Calculations on the vacancy-phosphorus pair (V_Si–P_Ge) in zinc-blende Si0.5Ge0.5 (an ordered alloy, charge -1, spin 1, about C3v symmetry, nucleus: Ge with 4 Si at 2.40 to 2.41 Å, 4.09 Å from the atom with the most spin, mean of 3 alike) with DFT-HSE06 (remark: the ground state is unsure; the isotropic part lacks core polarization) yield an isotropic ⁷³Ge hyperfine coupling a of -4.09 MHz and an axial ⁷³Ge hyperfine coupling b (A∥ = a + 2b) of -0.75 MHz.
With PBEsol on HSE06 geometries, we obtain for B on Ge's site next to a vacancy of Ge in diamond-cubic Ge in Fd-3m (at the measured lattice, charge 0, spin 1/2, about Cs symmetry, nucleus: Ge with 3 Ge at 2.47 to 2.54 Å, 3.61 Å from the atom with the most spin, mean of 2 alike) (remark: sensitive to the k-mesh; rough, as it's sensitive to the k-mesh; the isotropic part lacks core polarization) an isotropic ⁷³Ge hyperfine coupling a of -22.9 MHz and an axial ⁷³Ge hyperfine coupling b (A∥ = a + 2b) of -0.82 MHz.